single Sb impurity in phosphosilicate glass at 1 P : 8 Si, q = +2, midgap Fermi level, mean over the most stable site in each supercell
functional: r2SCAN+rVV10 on r2SCAN geometries
remark: not checked against measurements; the glass is a bond-switching model
solution energy relative to bulk Sb: 3.69 eV
E_sol (ref. free Sb atom): 0.90 eV

tantalum mononitride (TaN) (P-62m), Pt_{N}, chemical potentials bounded by the elemental phases or spontaneous vacancy formation, competing compounds not considered
functional: r2SCAN meta-GGA
remark: not checked against measurements; may not be converged with the cell's size
solution energy of Pt under Ta-rich conditions, relative to bulk Pt: 5.25 eV
solution energy of Pt under N-rich conditions, relative to bulk Pt: 7.94 eV

silicon-rich hydrogenated amorphous silicon nitride (SiN:H) with 13% H (modelled as Si52N56H16), one NH3 molecule, at one cell's lowest site, centred 1.93 Å from the nearest atom of the undisturbed glass, closest contact N to H 1.88 Å
functional: r2SCAN on r2SCAN+rVV10 geometries
remark: not checked against measurements; the glass is a bond-switching model; for the intact gas, which may also react with the glass
solution energy E_sol (gas-phase reference, negative = bound): -0.36 eV

ruthenium aluminide (RuAl) (Pm-3m), vanadium-for-ruthenium substitution, chemical potentials bounded by the elemental phases or spontaneous vacancy formation, competing compounds not considered
functional: optB86b-vdW on r2SCAN geometries
remark: not checked against measurements
solution energy of V under Ru-rich conditions, relative to bulk V: 0.74 eV
solution energy of V under Al-rich conditions, relative to bulk V: -0.52 eV

trimolybdenum silicide (Mo3Si) (Pm-3n), Ru_{Mo}, chemical potentials bounded by the elemental phases or spontaneous vacancy formation, competing compounds not considered
functional: optB86b-vdW on r2SCAN geometries
remark: not checked against measurements
solution energy of Ru under Mo-rich conditions, relative to bulk Ru: 0.55 eV
solution energy of Ru under Si-rich conditions, relative to bulk Ru: 0.15 eV

niobium diboride (NbB2) (P6/mmm), H_{i}, most stable position, H coordination: 1 B, H source: H2(g)
functional: RPBE on rescaled r2SCAN geometries
remark: not checked against measurements; the real crystal is probably full of vacancies, unlike this ideal one
dissolution energy neglecting zero-point vibrations: 2.39 eV
solution energy including r2SCAN zero-point energy: 2.49 eV

titanium mononitride (TiN) (Fm-3m), Y_{Ti}
functional: optB86b-vdW on r2SCAN geometries
remark: not checked against measurements
solution energy of Y relative to bulk Y and bulk Ti: 1.52 eV

Ni2Al3 (P-3m1), S trapped at a vacancy of Al, the lowest of the inequivalent Al sites, S next to 5 Ni and 6 Al, including the vacancy's formation, S taken from H2S with release of H2, removed Al referred to the pure element
functional: RPBE on rescaled r2SCAN geometries
remark: not checked against measurements
dissolution energy neglecting zero-point vibrations: 1.92 eV
solution energy including r2SCAN zero-point energy: 1.83 eV

tungsten (W) (Pm-3n), Hf_{W}, lowest-energy inequivalent site
functional: optB86b-vdW on r2SCAN geometries
remark: not checked against measurements
solution energy of Hf relative to bulk Hf: 0.07 eV

tungsten mononitride (WN) (Pm-3m), one Br atom captured by the W monovacancy, Br in a W vacancy surrounded by 3 W and 7 N, N host atoms displaced from ideal sites, vacancy creation included, Br supplied by HBr decomposition to H2, removed W to pure W
functional: r2SCAN meta-GGA
remark: not checked against measurements
dissolution energy neglecting zero-point vibrations: 5.26 eV
dissolution energy including zero-point vibrational energy: 5.27 eV

zirconium diboride (ZrB2) (P6/mmm), K_{Zr}
functional: PBEsol on r2SCAN geometries
remark: not checked against measurements; may not be converged with the cell's size
solution energy of K relative to bulk K and bulk Zr: 7.38 eV

molybdenum phosphide (MoP) (P-6m2), Bi_{P}
functional: RPBE on r2SCAN geometries
remark: not checked against measurements
solution energy of Bi relative to bulk Bi and bulk P: 4.55 eV

WC (P-6m2), interstitial F, most stable site, F next to 3 W and 6 C, F taken from F2 gas
functional: r2SCAN meta-GGA
remark: not checked against measurements
dissolution energy neglecting zero-point vibrations: 2.29 eV
dissolution energy including zero-point vibrational energy: 2.39 eV

divanadium nitride (V2N) (P-31m), Cr_{V}, chemical potentials bounded by the elemental phases or spontaneous vacancy formation, competing compounds not considered
functional: optB86b-vdW on r2SCAN geometries
remark: not checked against measurements
solution energy of Cr under V-rich conditions, relative to bulk Cr: 0.91 eV
solution energy of Cr under N-rich conditions, relative to bulk Cr: -0.73 eV

interstitial Ti in porous organosilicate glass (SiCOH) (methyl:Si ratio 2:3), q = +1, midgap Fermi level, mean over the most stable site in each supercell
functional: r2SCAN meta-GGA
remark: not checked against measurements; the glass is a bond-switching model
solution energy relative to bulk Ti: 1.63 eV
E_sol (ref. free Ti atom): -3.01 eV

Ir atom inserted into amorphous La2Si2O7, q = -1, midgap Fermi level, mean over the most stable site in each supercell
functional: r2SCAN+rVV10 on r2SCAN geometries
remark: not checked against measurements; a learned potential made the glass
solution energy relative to bulk Ir: 3.82 eV
E_sol (ref. free Ir atom): -3.76 eV

tantalum disilicide (TaSi2) (P6222), Sc_{Si}
functional: r2SCAN meta-GGA
remark: not checked against measurements
solution energy of Sc relative to bulk Sc and bulk Si: 1.32 eV

titanium disilicide (TiSi2) (Cmcm), one N atom captured by the Si monovacancy, minimum-energy V_Si site, N neighbors: 3 Si + 2 Ti, incl. E_f(V_Si), μ_N from N2(g), μ_Si from elemental Si
functional: PBEsol on rescaled r2SCAN geometries
remark: not checked against measurements
dissolution energy neglecting zero-point vibrations: 1.47 eV
solution energy including r2SCAN zero-point energy: 1.50 eV

Mo3Al (Pm-3n), Zn_{Al}
functional: r2SCAN meta-GGA
remark: not checked against measurements
solution energy of Zn relative to bulk Zn and bulk Al: 0.97 eV

Ta4N3 (I4/mmm), Be_{N}, vacancy-ordered rock-salt structure, lowest-energy inequivalent site
functional: optB86b-vdW on r2SCAN geometries
remark: not checked against measurements
Be impurity formation energy, referenced to bulk Be and N2: 3.86 eV

an extra Mo atom in amorphous Zr2Al2O7, charge +3, Fermi level at mid-gap, mean over cells' lowest sites
functional: r2SCAN meta-GGA
remark: not checked against measurements; a learned potential made the glass
solution energy relative to bulk Mo: 0.53 eV

Ta atom inserted into amorphous Ta4N5, geometry-optimized from the largest cavities, site average
functional: RPBE on r2SCAN geometries
remark: not checked against measurements; a learned potential made the glass; the glass settled further at some sites; an estimate, as the glass settled further at some sites
solution energy relative to bulk Ta: 0.40 eV

niobium(IV) carbide (NbC) (Fm-3m), Rh_{C}
functional: RPBE on r2SCAN geometries
remark: not checked against measurements; the ideal crystal is unstable in this method
solution energy of Rh relative to bulk Rh and diamond: 3.30 eV

Ge atom inserted into amorphous AlN, q = +1, midgap Fermi level, mean over the most stable site in each supercell
functional: PBEsol on r2SCAN geometries
remark: not checked against measurements; a learned potential made the glass; charge or spin leaves the guest in some cells
solution energy relative to bulk Ge: 1.84 eV
E_sol (ref. free Ge atom): -2.31 eV